Calculated properties

CdHgMg2S4 in No. 121, (001) slab, terminated by half a layer of HgCd over 2 S by r2SCAN -> average surface energy of the two slab faces 0.67 J/m^2, offset of occupied surface levels above the VB edge 0.36 eV, mean direction-averaged surface stress (tensile positive) 0.1 N/m
SnHg2Se4 in No. 82, (001) slab, terminated by half a layer of Hg over 2 Se by r2SCAN+rVV10 -> average surface energy of the two slab faces 0.35 J/m^2, mean direction-averaged surface stress (tensile positive) 0.1 N/m
Pt3NaB in No. 191, (10-10) slab, terminated by Na2Pt2 over B and, on the other side, terminated by B over 4 Pt by r2SCAN -> average surface energy of the two slab faces 1.55 J/m^2, mean direction-averaged surface stress (tensile positive) 0.9 N/m
Na3In2(PO4)3 in C2/c, (100) surface, ending in O over O and Na3P and, on the other side, ending in O over 2 O by r2SCAN -> average surface energy of the two slab faces 0.77 J/m^2, offset of occupied surface levels above the VB edge 0.87 eV, depth of empty surface states below the conduction band minimum 0.65 eV, mean direction-averaged surface stress (tensile positive) 1.2 N/m
clathrate-I Na4Si23, (110) slab, terminated by Si (out of NaSi) over Si and, on the other side, terminated by Na (out of NaSi) over 2 Si by r2SCAN -> average surface energy of the two slab faces 0.89 J/m^2, mean direction-averaged surface stress (tensile positive) -0.3 N/m
Al5Mo in No. 167, (10-11) slab, terminated by Al over Al and Mo and, on the other side, terminated by Al over Al, Al and Mo by r2SCAN -> average surface energy of the two slab faces 1.68 J/m^2, mean direction-averaged surface stress (tensile positive) 1.1 N/m
TaCrGaO6 in No. 102, (101) slab, terminated by O over Cr, O, O and Ta and, on the other side, terminated by O over Ga by r2SCAN -> average surface energy of the two slab faces 1.08 J/m^2, mean direction-averaged surface stress (tensile positive) -1.4 N/m
Sn7Ir3 in No. 229, (110) slab, terminated by Sn over Ir and, on the other side, terminated by Sn over IrSn2 by r2SCAN -> average surface energy of the two slab faces 0.92 J/m^2, mean direction-averaged surface stress (tensile positive) 1.1 N/m
SnDyLi in No. 186, (0001) slab, terminated by half a layer of Dy over 3 Li and, on the other side, terminated by half a layer of Dy over Li by r2SCAN -> average surface energy of the two slab faces 1.34 J/m^2, mean direction-averaged surface stress (tensile positive) -0.2 N/m
Rh2GeSb in No. 26, (011) slab, terminated by Sb over RhSb and, on the other side, terminated by Ge over Rh2Ge by r2SCAN -> average surface energy of the two slab faces 1.45 J/m^2, mean direction-averaged surface stress (tensile positive) 2.6 N/m
ordered Mg0.5Cd0.5Te in No. 160, (01-18) slab, terminated by MgCdTe2 over MgCdTe2 by r2SCAN+rVV10 -> average surface energy of the two slab faces 0.42 J/m^2, mean direction-averaged surface stress (tensile positive) 0.3 N/m
Sn4AlAg3Ba2 in No. 115, (001) slab, terminated by Ba over Sn and, on the other side, terminated by Ag over 2 Sn by r2SCAN -> average surface energy of the two slab faces 0.77 J/m^2, mean direction-averaged surface stress (tensile positive) -0.1 N/m